First-principles data

formula  system  theory  remark  result
amorphous In2O3  O atom (bonded to 3 In at 2.09 to 2.21 Å), defect-free, quenched sample 5  HSE06 on r²SCAN geometries  such values missed their lab check; a learned potential made the glass  C_Q(¹⁷O) 3.69 MHz
amorphous In-Ga-Zn oxide (In:Ga:Zn = 1:3:2)  O atom (bonded to 1 In, 2 Ga and 1 Zn; 3.31 Å from the defect) at an O vacancy (charge +2; the missing O was bonded to 2 In, 1 Ga and 1 Zn; nearest metals Zn at 2.2 Å, In at 2.3 Å, In at 2.3 Å, Ga at 2.9 Å and Ga at 3.2 Å)  r2SCAN  such values missed their lab check; a learned potential made the glass  C_Q(¹⁷O) 2.44 MHz; ηQ 0.75
a-InGaO (In:Ga = 1:1)  O atom (bonded to 2 In and 2 Ga; 3.69 Å from the defect) at an O vacancy holding one H (charge -1; as H on metal; the missing O was bonded to 2 In and 2 Ga; nearest metals Ga at 1.9 Å, In at 2.1 Å, In at 2.2 Å, Ga at 2.3 Å and Ga at 3.6 Å)  r2SCAN  such values missed their lab check; a learned potential made the glass; metals trap two of the electrons, and in HSE06 such forms are almost never as stable as charge +1  C_Q(¹⁷O) -2.46 MHz; ηQ 0.39
a-InGaO (In:Ga = 2:1)  O atom (bonded to 1 In and 2 Ga; 2.88 Å from the defect) at an O vacancy holding one H (charge +1; as H on metal; the missing O was bonded to 2 In and 2 Ga; nearest metals Ga at 1.8 Å, In at 2.2 Å, Ga at 2.3 Å, In at 2.4 Å and Ga at 3.4 Å)  HSE06 on r²SCAN geometries  such values missed their lab check; a learned potential made the glass; the structure isn't a minimum in HSE06; the sign means little, as η is near 1  C_Q(¹⁷O) 5.35 MHz
amorphous indium gallium zinc oxide with an atomic ratio of In:Ga:Zn = 3:1:1  O atom (bonded to 3 In and 1 Zn; 3.44 Å from the defect) at interstitial H (charge +1; as a hydroxyl; nearest metals In at 2.5 Å, Ga at 2.6 Å, In at 2.7 Å, In at 2.7 Å and In at 2.7 Å)  HSE06 on r²SCAN geometries  such values missed their lab check; a learned potential made the glass  C_Q(¹⁷O) 2.02 MHz
a-InGaZnO4 at a low density of 5.53 g/cm³  O atom (bonded to 2 In and 1 Ga; 2.59 Å from the defect) at interstitial H (charge +1; as a hydroxyl; nearest metals In at 2.5 Å, In at 2.6 Å, Ga at 2.9 Å, In at 3.2 Å and In at 3.5 Å)  HSE06 on r²SCAN geometries  such values missed their lab check; a learned potential made the glass  C_Q(¹⁷O) 4.85 MHz
amorphous In-Zn oxide (In:Zn = 5:1)  O atom (bonded to 4 In at 2.09 to 2.18 Å), defect-free, quenched sample 3  r2SCAN  such values missed their lab check; a learned potential made the glass  C_Q(¹⁷O) 2.04 MHz; ηQ 0.09
amorphous Ga-Zn oxide (Ga:Zn = 1:2)  O atom (neighbours Ga at 1.83 Å (which has 4 O), Ga at 1.84 Å (4 O), Zn at 2.13 Å (4 O); 3.5 Å from the defect) at an O vacancy (charge +2; the missing O was bonded to 1 Ga and 2 Zn; nearest metals Ga at 1.9 Å, Zn at 2.6 Å, Zn at 3.0 Å, Ga at 3.0 Å and Zn at 3.6 Å)  LAK on r²SCAN geometries  such values missed their lab check; a learned potential made the glass  C_Q(¹⁷O) 4.95 MHz; ηQ 0.63
amorphous In-Ga-Zn oxide (In:Ga:Zn = 2:1:3)  O atom (bonded to 1 In and 3 Zn; 2.91 Å from the defect) at an O vacancy holding one H (charge +1; as H on metal; the missing O was bonded to 1 In, 1 Ga and 2 Zn; nearest metals Zn at 1.8 Å, Zn at 1.9 Å, In at 2.2 Å, Ga at 2.3 Å and Zn at 3.4 Å)  LAK on r²SCAN geometries  such values missed their lab check; a learned potential made the glass  C_Q(¹⁷O) 2.98 MHz
amorphous indium gallium zinc oxide with an atomic ratio of In:Ga:Zn = 1:3:6  O atom (bonded to 1 Ga and 3 Zn; 2.78 Å from the defect) at interstitial H (charge -1; as H on metal; nearest metals Zn at 1.7 Å, Ga at 1.9 Å, Zn at 2.1 Å, Ga at 2.4 Å and Zn at 2.9 Å)  LAK on r²SCAN geometries  such values missed their lab check; a learned potential made the glass; usually not the lowest form at this charge; the sign means little, as η is near 1  C_Q(¹⁷O) -3.39 MHz
amorphous In-Ga oxide (In:Ga = 1:5)  O atom (bonded to 3 Ga; 2.97 Å from the defect) at interstitial H (charge +1; as a hydroxyl; nearest metals Ga at 2.3 Å, Ga at 2.5 Å, Ga at 2.6 Å, Ga at 2.7 Å and Ga at 2.9 Å)  HSE06 on r²SCAN geometries  such values missed their lab check; a learned potential made the glass  C_Q(¹⁷O) 6.22 MHz
amorphous Ga-Zn oxide (Ga:Zn = 2:1)  O atom (bonded to 3 Ga; 3.81 Å from the defect) at interstitial H (charge -1; as a hydroxyl; nearest metals Ga at 2.4 Å, Zn at 2.5 Å, Zn at 3.1 Å, Ga at 3.1 Å and Zn at 3.2 Å)  r2SCAN  such values missed their lab check; a learned potential made the glass; it may ionize in a larger cell; metals trap two of the electrons  C_Q(¹⁷O) 4.72 MHz; ηQ 0.46
amorphous indium gallium zinc oxide with an atomic ratio of In:Ga:Zn = 3:2:1  O atom (bonded to 2 In, 1 Ga and 1 Zn; 2.80 Å from the defect) at an O vacancy (charge 0; the missing O was bonded to 3 In and 1 Zn; nearest metals In at 1.9 Å, Zn at 1.9 Å, In at 2.1 Å, In at 3.2 Å and Zn at 3.5 Å)  r2SCAN  such values missed their lab check; a learned potential made the glass; it may ionize in a larger cell; the sign means little, as η is near 1  C_Q(¹⁷O) 1.57 MHz; ηQ 0.96
a-GaZnO (Ga:Zn = 1:1)  O atom (bonded to 1 Ga and 3 Zn; 3.98 Å from the defect) at an O vacancy (charge 0; the missing O was bonded to 1 Ga and 2 Zn; nearest metals Ga at 1.5 Å, Zn at 1.8 Å, Zn at 2.1 Å, Ga at 2.8 Å and Ga at 3.3 Å)  r2SCAN  such values missed their lab check; a learned potential made the glass  C_Q(¹⁷O) 2.29 MHz; ηQ 0.60
a-InZnO (In:Zn = 1:1)  O atom (bonded to 1 In and 3 Zn; 3.30 Å from the defect) at an O vacancy (charge +2; the missing O was bonded to 2 In and 2 Zn; nearest metals Zn at 2.1 Å, Zn at 2.2 Å, In at 2.3 Å, In at 2.8 Å and In at 3.3 Å)  r2SCAN  such values missed their lab check; a learned potential made the glass  C_Q(¹⁷O) 3.75 MHz; ηQ 0.46
a-GaZnO (Ga:Zn = 5:1)  O atom (bonded to 1 Ga and 2 Zn; 3.42 Å from the defect) at interstitial H (charge -1; as a hydroxyl; nearest metals Ga at 2.5 Å, Ga at 2.8 Å, Ga at 2.8 Å, Ga at 2.8 Å and Zn at 3.2 Å)  r2SCAN  such values missed their lab check; a learned potential made the glass; metals trap two of the electrons  C_Q(¹⁷O) 5.39 MHz; ηQ 0.67
amorphous indium gallium zinc oxide with an atomic ratio of In:Ga:Zn = 1:1:4  O atom (bonded to 1 Ga and 3 Zn; 2.72 Å from the defect) at an O vacancy with one H 3.8 Å away (charge -1; as H on metal; the missing O was bonded to 1 In, 1 Ga and 2 Zn; the metals nearest to the vacant site are Zn at 1.6 Å, In at 1.6 Å, Zn at 2.1 Å, Zn at 2.4 Å and Ga at 2.9 Å)  LAK on r²SCAN geometries  such values missed their lab check; a learned potential made the glass; it may ionize in a larger cell; metals trap two of the electrons, and in HSE06 such forms are almost never as stable as charge +1  C_Q(¹⁷O) -2.55 MHz
amorphous indium gallium zinc oxide with an atomic ratio of In:Ga:Zn = 2:1:2  O atom (bonded to 2 In and 2 Zn; 2.75 Å from the defect) at an O vacancy (charge +2; the missing O was bonded to 2 In, 1 Ga and 1 Zn; nearest metals Ga at 1.6 Å, Zn at 1.9 Å, In at 2.5 Å, In at 2.7 Å and In at 3.3 Å)  HSE06 on r²SCAN geometries  such values missed their lab check; a learned potential made the glass; includes a lasting rearrangement of the glass  C_Q(¹⁷O) -2.78 MHz
a-InZnO (In:Zn = 2:1)  O atom (bonded to 4 In at 2.13 to 2.29 Å), non-defective cell, melt-quench realization 4  HSE06 on r²SCAN geometries  such values missed their lab check; a learned potential made the glass  C_Q(¹⁷O) -1.45 MHz
amorphous In-Ga-Zn oxide (In:Ga:Zn = 5:1:3)  O atom (bonded to 3 In and 1 Ga; 3.04 Å from the defect) at an O vacancy holding two H (charge +2; as one H on metal and a hydroxyl; the missing O was bonded to 2 In and 2 Zn; nearest metals In at 1.9 Å, Zn at 2.1 Å, Zn at 2.2 Å, In at 2.6 Å and Zn at 3.7 Å)  r2SCAN  such values missed their lab check; a learned potential made the glass  C_Q(¹⁷O) -1.53 MHz; ηQ 0.74
amorphous indium gallium zinc oxide with an atomic ratio of In:Ga:Zn = 4:1:1  O atom (bonded to 3 In; 3.18 Å from the defect) at interstitial H (charge -1; as H on metal; nearest metals Zn at 1.7 Å, In at 1.8 Å, Ga at 2.8 Å, In at 3.3 Å and In at 3.4 Å)  r2SCAN  such values missed their lab check; a learned potential made the glass; usually not the lowest form at this charge  C_Q(¹⁷O) 5.48 MHz; ηQ 0.77
amorphous indium gallium zinc oxide with an atomic ratio of In:Ga:Zn = 1:4:1  O atom (bonded to 1 In, 2 Ga and 1 Zn; 2.93 Å from the defect) at an O vacancy (charge 0; the missing O was bonded to 1 In, 1 Ga and 1 Zn; nearest metals Ga at 1.5 Å, In at 1.6 Å, Zn at 2.2 Å, Ga at 3.3 Å and Ga at 3.6 Å)  LAK on r²SCAN geometries  such values missed their lab check; a learned potential made the glass  C_Q(¹⁷O) 3.41 MHz
amorphous indium gallium zinc oxide with an atomic ratio of In:Ga:Zn = 1:2:1  O atom (bonded to 2 In and 1 Ga; 2.58 Å from the defect) at interstitial H (charge -1; as H on metal; nearest metals Ga at 1.6 Å, Ga at 1.8 Å, Ga at 2.8 Å, In at 3.0 Å and Ga at 3.2 Å)  LAK on r²SCAN geometries  such values missed their lab check; a learned potential made the glass; usually not the lowest form at this charge  C_Q(¹⁷O) 4.49 MHz
amorphous indium gallium zinc oxide with an atomic ratio of In:Ga:Zn = 1:1:2  O atom (bonded to 1 In, 1 Ga and 2 Zn at 1.84 to 2.21 Å), non-defective cell, melt-quench realization 8  HSE06 on r²SCAN geometries  such values missed their lab check; a learned potential made the glass  C_Q(¹⁷O) 4.00 MHz
amorphous indium gallium zinc oxide with an atomic ratio of In:Ga:Zn = 2:3:1  O atom (of a hydroxyl; neighbours In at 2.23 Å (which has 4 O), In at 2.28 Å (6 O), In at 2.40 Å (6 O); H at 0.978 Å; 0.98 Å from the defect) at an O vacancy holding two H (charge +2; as one H on metal and a hydroxyl; the missing O was bonded to 2 In and 1 Ga; nearest metals Ga at 1.8 Å, In at 2.1 Å, In at 2.5 Å, Ga at 2.9 Å and Zn at 3.1 Å)  HSE06 on r²SCAN geometries  such values missed their lab check; a learned potential made the glass  C_Q(¹⁷O) -4.84 MHz; ηQ 0.48
amorphous Ga-Zn oxide (Ga:Zn = 1:5)  O atom (bonded to 4 Zn; 3.86 Å from the defect) at an O vacancy (charge 0; the missing O was bonded to 1 Ga and 3 Zn; nearest metals Zn at 1.5 Å, Zn at 1.6 Å, Zn at 1.6 Å, Ga at 2.6 Å and Zn at 3.2 Å)  LAK on r²SCAN geometries  such values missed their lab check; a learned potential made the glass  C_Q(¹⁷O) 3.38 MHz
Ga2O3 in the amorphous phase  O atom (bonded to 3 Ga; 3.98 Å from the defect) at an O vacancy (charge +2; the missing O was bonded to 3 Ga; nearest metals Ga at 2.3 Å, Ga at 2.3 Å, Ga at 2.5 Å, Ga at 3.1 Å and Ga at 3.1 Å)  HSE06 on r²SCAN geometries  such values missed their lab check; a learned potential made the glass  C_Q(¹⁷O) 4.41 MHz
amorphous In-Ga oxide (In:Ga = 1:2)  O atom (bonded to 2 In and 1 Ga at 1.85 to 2.09 Å), defect-free, quenched sample 7  r2SCAN  such values missed their lab check; a learned potential made the glass  C_Q(¹⁷O) 4.95 MHz; ηQ 0.73
a-InGaO (In:Ga = 3:1)  O atom (bonded to 4 In at 2.08 to 2.25 Å), non-defective cell, melt-quench realization 6  r2SCAN  such values missed their lab check; a learned potential made the glass  C_Q(¹⁷O) -2.01 MHz; ηQ 0.75
a-InZnO (In:Zn = 1:5)  O atom (bonded to 1 In and 4 Zn; 3.49 Å from the defect) at interstitial H (charge +1; as a hydroxyl; nearest metals Zn at 2.2 Å, Zn at 2.3 Å, Zn at 2.5 Å, Zn at 2.8 Å and Zn at 2.9 Å)  LAK on r²SCAN geometries  such values missed their lab check; a learned potential made the glass; the sign means little, as η is near 1  C_Q(¹⁷O) -2.81 MHz